First-principles data

CuNi3 (Pm-3m, #221), at 4 gigapascals by DFT (PBEsol) (remark: doubtful) → net magnetic moment 0.36 μB/atom